Simulation summary

## NiSi2 (Fm-3m), Co(i) defect
PBEsol + defect scattering theory results
remark: not checked against measurements; the real crystal may never be dilute in its defects
residual resistivity increase per at.% of defects, dilute limit: 15.5 μΩ cm per at.%

## amorphous MoO3 with 4.1 OH/nm² (model of the native oxide on Mo), reaction O-H* + Hf(NEtMe)4 → O-Hf(NEtMe)3* + HNEtMe (Hf(NEtMe)4 = tetrakis(ethylmethylamido)hafnium), A = 1.46 nm², P = 10 Pa
transition-state theory on optB88-vdW//r²SCAN+rVV10 results
remark: not checked against measurements; an upper limit; one patch of a glass that a learned potential made
EA (Arrhenius) for volatile product desorption at 250 °C: 0.64 eV
log10 of the desorption rate constant of the gaseous product in s⁻¹ at 250 °C: 12.2

## TiN (100), bare, reaction [C4H9S]* + Ru(dmbd)(CO)3 → [C4H9S]Ru(dmbd)(CO)2* + CO (Ru(dmbd)(CO)3 = tricarbonyl(2,3-dimethylbutadiene)ruthenium) at a full inhibitor layer of butanethiol (bound by BuSH → C4H9S* + ½ H2; 5.6 per nm²), less one molecule per cell,, A = 1.78 nm², P = 10 Pa
transition-state theory on optB88-vdW//r²SCAN+rVV10 results
remark: not checked against measurements; from a constrained structure, not a true saddle; the reference layer relaxed to a lower form; with estimated vibrations
base-10 logarithm of the reactive sticking coefficient, 250 °C: -28.3

## fluorinated anatase TiO2(101), with 5.2 terminal F and 5.2 bridging F per nm²
PBEsol ΔSCF on r²SCAN+rVV10 geometries results
remark: its lab check passed, but had no case like this; its calibration, in a metal, may not carry over
EB(Ti 2p3/2) (interior site ~8 Å deep, E_vac = 0, calibrated to one experimental line): 464.58 eV

## In-doped polar orthorhombic HfO2 (Pca2₁) with In on 6.25% of cation sites and charge-compensating vacancies on 1.56% of O sites, (111) thin film under 0% biaxial strain, one quasirandom Hf30In2O63 supercell
r²SCAN+rVV10 results
ECN of In: 6.1
average bond length lav of In: 2.180 Å
ECN of Hf: 6.7
average bond length lav of Hf: 2.129 Å
ECN of O: 3.4
average bond length lav of O: 2.131 Å

## isolated neutral V–Pb atom pair, lowest state identified, atoms colliding head-on, vs. initial relative kinetic energy
scalar-relativistic MP2 results
remark: not checked against measurements; lacks spin-orbit coupling, which matters here; less sure, as one determinant describes the pair poorly
internuclear separation at closest approach for E = 10 eV: 1.723 Å

## gas-phase reaction PH2(vinyl) → PH2 + vinyl
a collision-limit estimate on PBE0-D3(BJ) results
remark: not checked against measurements
log10 of the upper limit to the high-pressure-limit rate constant (s⁻¹) at 200 °C: -18.0
log10 of the upper limit to the high-pressure-limit rate constant (s⁻¹) at 300 °C: -11.6
log10 of the upper limit to the high-pressure-limit rate constant (s⁻¹) at 400 °C: -7.1

## coherent epitaxial Zn layer on clean ZrN(100)
r²SCAN+rVV10 results
remark: this method missed its lab check on wetting
differential formation energy per atom of monolayer 1, unstrained bulk metal reference (wetting if negative): 0.44 eV
ΔEf (ML 2) per atom vs. unstrained bulk metal: 0.07 eV
ΔEf (ML 3) per atom vs. unstrained bulk metal: 0.18 eV
surface energy change Δγ at 1 ML, with the film metal referenced to its bulk: 0.67 J/m2
per-atom atomization energy of the first adsorbed monolayer, to free atoms and the bare substrate: 1.25 eV

## Cu (Fm-3m), Ir on Cu's site at the 1/2⟨110⟩ edge dislocation, Burgers vector 1/2⟨110⟩, line along ⟨112⟩, glide plane (111), one defect per 8.7 Å of line
r²SCAN on PBEsol geometries results
remark: this method missed its lab check
Eb to the dislocation, positive if attractive: 0.07 eV

## (0001) face of beta-Si3N4 bearing 6.0 NH2 and 6.0 NH species per square nanometre, I atom (in H7HfIN3Si; bonded to Si) of the adsorbed product of the step Hf-N-H* + SiH2I2 → Hf-N-SiH2I* + HI (earlier: HfCl4 binds at N-H and loses Cl as HCl, then NH3 replaces the grafted group's Cl with NH2, releasing HCl (three times)), adsorbed at an areal density of 0.67/nm²
r²SCAN ΔSCF on r²SCAN+rVV10 geometries results
remark: not checked against measurements; the product may have lower forms
chemical shift ΔEb of the iodine 3d5/2 binding energy relative to iodine bonded to silicon in SiH2I2 vapour: -2.69 eV
initial-state contribution to the iodine 3d5/2 chemical shift from iodine bonded to silicon in SiH2I2 vapour: -1.68 eV
electronic relaxation part of the iodine 3d5/2 XPS shift, referenced to I attached to Si in SiH2I2 vapour: -1.01 eV

## an isolated pair of neutral Ge and Y atoms, lowest electronic state found
scalar-relativistic r²SCAN results
HOMO eigenvalue at an interatomic distance of 0.3 Å: -3.42 eV
HOMO eigenvalue at an interatomic distance of 0.35 Å: -2.89 eV
HOMO eigenvalue at an interatomic distance of 0.4 Å: -2.52 eV
HOMO eigenvalue at an interatomic distance of 0.45 Å: -3.28 eV
HOMO eigenvalue at an interatomic distance of 0.5 Å: -3.88 eV
HOMO eigenvalue at an interatomic distance of 0.6 Å: -3.26 eV

## gas-phase reaction SiH3OH → SiH2O + H2
ωB97M(2)//PBE0-D3(BJ) results
remark: the same calculation in ωB97M-V missed its lab check on main-group barriers
ΔH‡ at 298 K for one step: 272.5 kJ/mol